Within PBE, O4 Sn1 V1 [Pnc2] (remark: without LO-TO splitting) is found to have an ω_max(Γ) of 643 cm⁻¹.
Hf2NbO6 [P-3m1] (+0.75% uniaxial strain along [1-100]) was studied in PBEsol, where its cell length a equals 3.543 Å, its unit cell dimension c equals 8.675 Å, its density equals 9.663 g cm⁻³, its avg. NN distance rNN equals 2.157 Å, its minimum first-shell distance around Nb equals 2.150 Å and its maximum first-shell Nb–neighbour separation r_max equals 2.160 Å.
SnBi4Te7 [P-3m1] (-0.75% biaxial strain in the (0001) plane) was studied in rev-vdW-DF2, where its out-of-plane strain ε⊥ for the (0001) orientation equals 0.815 %.
Within PBE, CsKNO8I [I-4m2] (-1.2% uniaxial strain along [110]) (remark: doubtful: the average over energy may be far from the value at the Fermi level itself, and can even change the other way) is found to have a near-Fermi-level density of states (DOS, window half-width ≈ 0.4 eV) of 0.638 states/eV per atom.
S1 Te1 W1 [P-6m2] was studied in PBE+D3(BJ), where its V/N equals 20.5 A^3/atom.
C3 Ge2 Sn1 [P3m1] was studied in r²SCAN, where its V/N equals 13.7 A^3/atom.
FeSb [P63/mmc] was studied in PBEsol (remark: doubtful), where its computed bandgap equals 0.00 eV.
Al1 In5 N6 [P-4m2] was studied in PET-OMAD-S (machine-learned potential), where its V/N equals 14.6 A^3/atom.
Within optB88-vdW, ordered MgSe0.75S0.25 [Pm-3m] is found to have a B0 of 63 GPa.
Hf2 O1 S3 [P2_1] (+2.4% biaxial strain in the (001) plane) was studied in HSE06@PBE, where its computed bandgap equals 2.23 eV.
Within PBE+D3, ordered HgS0.6Se0.2Te0.2 [R3m] is found to have a V/N of 28.3 A^3/atom.
As measured, CeO2 (Fm-3m) has a band gap of 3.2 eV (bulk). CeO2 [I41/amd] was studied in HSE06, where its computed bandgap equals 3.48 eV.
Measurements on unstrained HfN (cubic, Fm-3m) find a = 4.51 Å (powder). Measurements on unstrained HfN (fcc, Fm-3m) find a density of 13.94 g/cm³. rock-salt HfN [Fm-3m] (+1.2% biaxial strain in the (111) plane) was studied in PBEsol, where its cell length a equals 4.526 Å, its density equals 13.79 g cm⁻³, its avg. NN distance rNN equals 2.263 Å, its minimum first-shell distance around N equals 2.263 Å, its maximum first-shell N–neighbour separation r_max equals 2.263 Å and its out-of-plane strain ε⊥ for the (111) orientation equals -1.137 %.
Within MS2, Hf4CrN5 [I4/m] (-2% biaxial strain in the (001) plane) (remark: doubtful: the cells may be in different spin or electronic states, so their differences needn't come from the stated change) is found to have a magnetization M of 0.23 Bohr magnetons per atom.
Within PBEsol, Ba1 S2 [C2/c] is found to have a B0 of 40 GPa.
Within MACE-MPA-0 (machine-learned potential), Ba2PtCdC6 [Fm-3m] is found to have a V/N of 17.9 A^3/atom.
Au1 La1 Sn1 [P6_3mc] was studied in r²SCAN (remark: doubtful), where its near-Fermi-level density of states (DOS, window half-width ≈ 0.2 eV) equals 0.128 states/eV per atom.
ordered Sn0.2Si0.8C [P3m1] was studied in GFN1-xTB (tight binding), where its hole eff. mass (directional harmonic avg.) equals 1.133 m_e, its Voigt–Reuss–Hill shear modulus equals 121.8 GPa, its modulus of elasticity (Hill average) equals 303.5 GPa, its C11 equals 399.1 GPa and its C12 equals 123.8 GPa.
Within GLLB-SC, Ag5 Cl2 P1 S4 [Amm2] (-1.6% biaxial strain in the (010) plane) is found to have an electron band mass of 0.25 m_e.
C4 Hf3 Nb1 [Pm-3m] (at 16 GPa) was studied in r²SCAN, where its V/N equals 11.5 A^3/atom.
Nb1 Se1 Te1 [P3m1] was studied in PBE+D3(BJ), where its density equals 7.160 g cm⁻³, its avg. NN distance rNN equals 2.671 Å, its cell length a equals 3.499 Å and its unit cell dimension c equals 26.19 Å.
Within PBE0, ordered Ge1.5Si1.5N4 [Pm] (at 6 GPa) is found to have a computed minimum direct energy gap of 5.926 eV.
An isolated sheet of Bi2 Te3 was studied in RPBE+D3, where its ionization energy equals 5.28 eV.
Within PBE, C3 Ta1 Ti2 [Immm] is found to have a V/N of 10.6 A^3/atom.